DFT results

At the r2SCAN with HSE06 band edges level, the point defect Mg(i) in GaN (remark: a further charge may be stable; a lower state may be missing) shows a q_max (stable charge states) of 2 e and a lowest value of q among the stable charge states of 0.00 e.
According to r2SCAN+rVV10 with HSE06 band edges, the point defect Na(i) in α-Sb2Te3 (remark: a lower state may be missing; this method missed its lab check) has a q_max (stable charge states) of 1 e and a lowest value of q among the stable charge states of 0.00 e.
At the HSE level, the point defect Ni(i) in tetragonal perovskite BaTiO3 (remark: the perfect host is probably unstable at 0 K; a lower state may be missing; a further charge may be stable; this method missed its lab check) shows a q_max (stable charge states) of 3 e and a lowest value of q among the stable charge states of 0.00 e.
According to r2SCAN with HSE06 band edges, C on O's site in alpha-Al2O3 in R-3c (remark: a further charge may be stable) has a q_max (stable charge states) of 4 e and a lowest value of q among the stable charge states of -2 e.